{"compound": "α-quartz SiO2(10-10) with 7.6 vicinal silanols per nm²", "system": "reaction O-H* + SiH3(NiPr2) → O-SiH3* + HNiPr2 (first ligand exchange), 1.31 nm² cell", "method": "transition-state theory on rev-vdW-DF2//r2SCAN+rVV10", "remark": "r2SCAN+rVV10 missed its lab check on barriers", "common logarithm of the rate constant in s⁻¹ for going from an intermediate over the barrier at 100 °C": 10.9, "common logarithm of the rate constant in s⁻¹ for going from an intermediate over the barrier at 200 °C": 11.3, "common logarithm of the rate constant in s⁻¹ for going from an intermediate over the barrier at 300 °C": 11.6, "common logarithm of the rate constant in s⁻¹ for going from an intermediate over the barrier at 400 °C": 11.8}